DFT results

[r2SCAN meta-GGA] CaLa2SnO [P4/mmm], neutral Ca vacancy, 30-atom cell, from the pure elements: formation energy = -0.1 eV